{"formula": "bare, unpassivated (10-10) AlN", "case": "F atom (in F4Mo; bonded to Mo, and to Al of the surface; F-Mo 2.17 Å, F-surface Al 1.79 Å; one of 2 alike) of reacted MoF6 (split into F4Mo (on Al and N) and 2 × F (on Al)), adsorption density 1.08 nm⁻²", "xc": "r²SCAN on r²SCAN+rVV10 geometries", "remark": "other products may be lower", "atoms-in-molecules (AIM) charge on F in the ground state [e]": -0.78, "spread of the F 1s initial-state shifts across like atoms (highest minus lowest) [eV]": 0.05}
{"formula": "added fluorine atom in amorphous Ru72B28", "case": "in one cell, at the highest saddle of the easiest endless path, with nearby atoms B 1.89, Ru 2.11, Ru 2.22, Ru 2.27, Ru 2.28 Å away", "xc": "r²SCAN", "remark": "a learned potential made the glass", "Bader charge on F [e]": -0.75, "rough estimate of the partial volume of fluorine [Å³]": 10.1, "largest displacement magnitude among host atoms (on Ru) [Å]": 0.58}
{"formula": "amorphous Al2O3 surface at a coverage of 7.2 OH per nm²", "case": "F atom (in F5W; bonded to W) of the adsorbed product of the step O-H* + WF6 → O-WF5* + HF, adsorption density 0.90 nm⁻²", "xc": "r²SCAN on r²SCAN+rVV10 geometries", "remark": "one small patch, and a learned potential made the glass; the surface is metastable, as it has a lower form; the product may have lower forms", "atoms-in-molecules (AIM) charge on F in the ground state [e]": -0.61}
{"formula": "Ti5Si3", "sg": "P63/mcm", "case": "F trapped at a vacancy of Si, F next to 3 Ti", "xc": "r²SCAN", "Bader charge on F [e]": -0.88, "QTAIM atomic basin volume of F [Å³]": 10.9}
{"formula": "bare In0.5Ga0.5As(110)", "case": "F atom (bonded to Ga of the surface) of reacted SF6 (split into F3S (with no bond to the surface), F (on In), F (on As) and F (on Ga)), coverage 0.69 per nm²", "xc": "r²SCAN on r²SCAN+rVV10 geometries", "remark": "the alloy is an ordered stand-in; other products may be lower", "atoms-in-molecules (AIM) charge on F in the ground state [e]": -0.72, "Q_Bader of F (final state, incl. core-hole charge) [e]": -0.03, "number of electrons gained by the adsorbate on core-hole formation from Bader analysis, which overestimates the charge transfer": 0.21}
{"formula": "an extra F atom in amorphous Ti47N33O20", "case": "in one cell, at the highest saddle of the easiest endless path, with nearby atoms Ti 1.94, Ti 1.97, Ti 2.01 Å away", "xc": "r²SCAN", "remark": "a learned potential made the glass", "Bader charge on F [e]": -0.81, "rough estimate of the partial volume of fluorine [Å³]": 14.0, "ΔM on F incorporation [Bohr magnetons]": 1.26, "largest displacement magnitude among host atoms (on O) [Å]": 0.72}
{"formula": "clean β-Si3N4(10-10) slab", "case": "F atom (bonded to H, and to Si of the surface) of intact adsorbed HF, adsorption density 0.76 nm⁻²", "xc": "r²SCAN on r²SCAN+rVV10 geometries", "remark": "at best metastable, as a reacted form is lower", "atoms-in-molecules (AIM) charge on F in the ground state [e]": -0.84}
{"formula": "OH/H-terminated Ge(100)-(2×1) (one of each per dimer, all OH on the same side of the dimer row)", "case": "F atom (bonded to Ge of the surface) of reacted NF3 (split into F2N (on Ge) and F (on Ge)), adsorption density 0.78 nm⁻²", "xc": "r²SCAN on r²SCAN+rVV10 geometries", "remark": "other products may be lower", "atoms-in-molecules (AIM) charge on F in the ground state [e]": -0.71, "Q_Bader of F (final state, incl. core-hole charge) [e]": 0.01, "number of electrons gained by the adsorbate on core-hole formation from Bader analysis, which overestimates the charge transfer": 0.30}